Computed values

Formula; Symmetry; System; Theory; Remark; Result
NbPS; Immm, no. 71; -; DFT (PBEsol); -; electronic density of states near the Fermi level (within about 0.4 eV) 0.514 states/eV per atom
TiGe2O6; C2; (001) surface, 17.6 Å film; DFT (PBEsol); -; electron affinity 4.27 eV
In₃PAsSb; Cm, no. 8; -; DFT (PBEsol); -; frequency of the lowest Γ-point optical mode (negative values denote imaginary frequencies) 44.28 cm^-1
LaAsTe; Pnma, no. 62; neutral lanthanum interstitial, 24-atom cell, from the pure elements; PET-MAD-S 1.6 (machine-learned potential); -; defect formation enthalpy ΔH_f 1.66 eV
In₃GaN₄; Pm, no. 6; -; DFT (PBEsol); -; ΔH_f -0.11 eV/atom
LaPt2Si2; I4/mmm; neutral C interstitial, 25-atom cell, from the pure elements; SevenNet-0 (machine-learned potential); doubtful; defect formation enthalpy ΔH_f 0.75 eV
W₂GeSi₃(001) surface; Imma, no. 74; 4.0 Å film; DFT (PBE); -; surface formation energy 1.98 J/m^2
BiInH₆; P4/mmm, no. 123; neutral missing bismuth atom, 32-atom cell; DFT (PBEsol); -; "average outward movement of the atoms coordinating the defect site 0.169 Å; maximum atomic displacement in the host lattice 0.218 Å"
SnSi₂Ge₃; P3m1, no. 156; -; LAK; -; theoretical HOMO-LUMO gap 0.000 eV
Si₆C₃SnGe₂; Cm, no. 8; -; DFT (PBE); -; ΔH_f 0.37 eV/atom
Mg4ZnO5; C2/m; (100) surface, 8.6 Å film; MACE-MPA-0+D3(BJ) (machine-learned potential); -; surface formation energy 3.25 J/m^2
2H-WTe₂; P6₃/mmc, no. 194; ultrathin sheet, 3 layers; vdW-DF2; -; theoretical min. direct gap 1.029 eV
YAuO₂; P6₃/mmc, no. 194; neutral yttrium antisite on the gold site, under -1.5% of biaxial strain in the (0001) plane, 32-atom cell; DFT (r2SCAN); -; "theoretical max. energy gap near E_F 1.899 eV; theoretical HOMO-LUMO gap 0.000 eV"
CdCl₂; R3̄m, no. 166; ultrathin sheet, 1 layer; DFT (r2SCAN); doubtful: it includes the strain energy of another functional's geometry; ΔH_f -1.33 eV/atom
ScAl; R3̄m, no. 166; -; DFT (PBE); -; electronic density of states near the Fermi level (within about 0.4 eV) 0.484 states/eV per atom
Rb₃CuO₂; P2₁/c, no. 14; -; DFT (r2SCAN); -; "theoretical max. energy gap near E_F 1.883 eV; theoretical HOMO-LUMO gap 1.883 eV"